First-principles data

Task: estimate the SevenNet-0 (machine-learned potential) result for orthorhombic Y4BiTe2S (No. 74).
Answer: ΔEf -1.3 eV/atom

Task: estimate the DFT (r2SCAN) result for strontium-site potassium in perovskite strontium hafnium sulfide (No. 62) (substituted fraction x = 1/8) (remark: doubtful).
Answer: energy of substitution 3.7 eV

Q: What does r²SCAN+D4 give for a neutral vacant gallium site (site 2 of 3) in tetragonal Ga2AlN3 (No. 115) (48-atom simulation cell)?
A: The total spin moment ms of the cell is 1.008 Bohr magnetons and the highest spin magnetic moment among all atomic sites is 0.222 Bohr magnetons.

Task: estimate the DFT (r2SCAN) result for a neutral silicon antisite on the copper site in tetragonal ZrTiCu2Si4 (No. 99) (32-atom supercell, referenced to the pure elements).
Answer: formation energy E_f 0.1 eV

Task: estimate the hybrid DFT (HSE06) result for a neutral palladium antisite on the hafnium site in tetragonal HfPd2Au (No. 123) (32-atom supercell, referenced to the pure elements) (remark: doubtful: it includes the strain energy of another functional's geometry).
Answer: formation energy E_f 1.6 eV

Task: estimate the revTPSS result for the (11-20) facet of trigonal MgAcReO6 (No. 149) (film thickness 7.9 Å).
Answer: calculated minimum direct energy gap 1.298 eV

Task: estimate the evGW@r²SCAN result for zinc-site gallium in tetragonal Rb2MgZnF6 (No. 123) (substituted fraction x = 1/4).
Answer: calculated maximum gap around the Fermi energy 5.709 eV and calculated highest occupied to lowest unoccupied eigenvalue gap 3.953 eV

Q: What does hybrid DFT (HSE06) give for the (100) facet of tetragonal ordered Cs0.2Rb0.8Br (No. 139) (film thickness 9.8 Å)?
A: The CBM depth below vacuum is 1.4 eV.